Calculated properties

Task: estimate the PBE result for monoclinic Mo2SbS2 (P21/m) (under uniaxial strain of -3% in the [001] direction).
Answer: density of states within about 0.2 eV of the Fermi level 0.338 states/eV per atom, energy relative to the unstrained cell 4.623 meV/atom and uniaxial stress, positive in tension -2.507 GPa

Q: What does AM05 give for orthorhombic In3Sb (Pmm2)?
A: The density of states within about 0.2 eV of the Fermi level is 0.501 states/eV per atom and the mean Fermi velocity is 8.327 10⁵ m/s.

Task: estimate the PBEsol result for orthorhombic VZr2HfN2 (Amm2) (at the lattice parameters of HfZr2TiN2).
Answer: density of states within about 0.2 eV of the Fermi level 0.526 states/eV per atom

Q: What does PBE give for WC-type TaC (P-6m2)?
A: The density of states within about 0.2 eV of the Fermi level is 0.808 states/eV per atom and the mean Fermi velocity is 3.744 10⁵ m/s.

Task: estimate the r2SCAN+D3(BJ) result for cubic SnLa3 (Pm-3m).
Answer: density of states within about 0.2 eV of the Fermi level 1.352 states/eV per atom and mean Fermi velocity 3.408 10⁵ m/s

Q: What does PBEsol give for α-Co (P63/mmc) ((0001) biaxial strain, ε = +1.6%)?
A: The density of states within about 0.2 eV of the Fermi level is 0.829 states/eV per atom, the spin polarisation near the Fermi level is -63.16 %, the largest spin moment on one atom is 1.683 μB and the mean in-plane stress, positive in tension is 7.761 GPa.
In the lab, unstrained Co (P63/mmc) shows an ordered moment of 1.72 μB (for Co, 0 K, neutron diffraction).

Q: What does LDA give for cubic AlCu (Pm-3m)?
A: The density of states within about 0.2 eV of the Fermi level is 0.306 states/eV per atom, the mean Fermi velocity is 9.003 10⁵ m/s, the elastic constant C11 is 133.2 GPa, the elastic constant C12 is 141.5 GPa and the elastic constant C44 is 55.53 GPa.

Task: estimate the LDA result for NbMoTiVSi4 (Pmm2) (-1.2% biaxial strain in the (010) plane).
Answer: density of states within about 0.2 eV of the Fermi level 0.514 states/eV per atom, energy relative to the unstrained cell 2.909 meV/atom and mean in-plane stress, positive in tension -2.853 GPa

Q: What does LDA give for monoclinic GaIn3N3As (Pm) (under uniaxial strain of -2.4% in the [100] direction)?
A: The density of states within about 0.2 eV of the Fermi level is 0.112 states/eV per atom, the energy relative to the unstrained cell is 5.500 meV/atom and the uniaxial stress, positive in tension is -4.303 GPa.

Q: What does r2SCAN give for orthorhombic Mo5W3 (Cmm2) (under uniaxial strain of +1.2% in the [100] direction)?
A: The density of states within about 0.2 eV of the Fermi level is 0.543 states/eV per atom, the energy relative to the unstrained cell is 2.384 meV/atom and the uniaxial stress, positive in tension is 4.508 GPa.

Q: What does PBE give for hexagonal ZnSiN2 (P-6m2) (at p = 2 GPa)?
A: The density of states within about 0.2 eV of the Fermi level is 0.378 states/eV per atom and the mean Fermi velocity is 3.687 10⁵ m/s.

Task: estimate the PBE result for rhombohedral AlGaSe3 (R-3).
Answer: density of states within about 0.2 eV of the Fermi level 0.010 states/eV per atom